Computed values

IrLuSi [Pnma] was studied in DFT-r2SCAN, where its resistivity times mean free path along worst axis equals 44.8 ×10⁻¹⁶ Ω m².

Within DFT-r2SCAN, Ca4TlPb3 [P4/mmm] is found to have a field gradient Vzz (Tl) of 13.2 ×10²¹ V/m² and a field gradient's asymmetry (Tl) of 0.00.

MoBa2F7 [P1] was studied in r²SCAN+U, where its nearest neighbours (Mo–F) equals 2.02 Å and its nearest neighbours (Ba–F) equals 2.62 Å.

Pb2Na7KO7 [P21/c] was studied in DFT-r2SCAN, where its energy above hull equals 2 meV/atom, its cohesive energy equals 3.43 eV/atom, its density equals 4.38 g/cm³ and its formation energy with spin-orbit coupling equals -1.411 eV/atom.

Within DFT-r2SCAN, Pt3CoSc4 [I4/mmm] is found to have a formation energy of -1.08 eV/atom.

Al4Mg3Ge2 [P-62m] was studied in DFT-r2SCAN, where its plasma frequency equals 5.66 eV, its rms Fermi velocity equals 8.16 ×10⁵ m/s, its resistivity times mean free path equals 13.5 ×10⁻¹⁶ Ω m², its lowest plasma frequency equals 4.95 eV, its highest plasma frequency equals 6.86 eV and its resistivity times mean free path along best axis equals 9.89 ×10⁻¹⁶ Ω m².

Ru3Mo [Imm2] was studied in DFT-r2SCAN, where its states at the Fermi level per eV per atom of its element (Mo 4d) equals 0.91 and its states at the Fermi level per eV per atom of its element (Ru 4d) equals 0.70.

Within DFT-r2SCAN, TiHfCe2N5 [Cmc21] is found to have a formation energy of -1.75 eV/atom.